First-principles data

## Hg3As2O2F8 (P-1)
an independent-particle absorption spectrum (r2SCAN+rVV10, shifted to HSE06's gap) results
Δn at 589 nm: 1.404
refractive index n (λ = 589 nm): 0.72
theoretical energy of the absorption threshold above the fundamental gap: 0.01 eV

## monoclinic Ag₂PdI₆ (#12)
HSE06 results
theoretical Eg: 1.1 eV

## orthorhombic Cs₂OsO₄ (#62)
r²SCAN results
crystallographic density Dx: 5.35 g/cm3
cohesive energy: 4.52 eV per atom

## orthorhombic LaRhS₃ (#63)
DD-r2SCANH with spin-orbit coupling results
theoretical Eg: 1.0 eV